{"compound": "V2CrMn", "space_group": "Fm-3m", "system": "(110) surface, 6.1 Å film", "method": "hybrid DFT (HSE06)", "work function φ [eV]": 4.9}